ScTiAu4Ga2 (P4/mmm) by r2SCAN => g(E_F) 0.31 per eV per atom
Y₂Ni₃AuGe₄ (P4̄m2) by r2SCAN => g(E_F) 0.42 per eV per atom
LiSr₂PtN₂ (Pmmm) by r2SCAN => g(E_F) 0.15 per eV per atom
BiSc₆Se₃S₂ (C2/m) by r2SCAN => g(E_F) 0.47 per eV per atom